DFT results

According to DFT (r2SCAN), RhCuGa$_2$ (space group No. 225) has a magnetization M of 0.00 μ_B/atom.

According to DFT (r2SCAN), zircon-type ScVO$_4$ has a magnetization M of 0.00 μ_B/atom.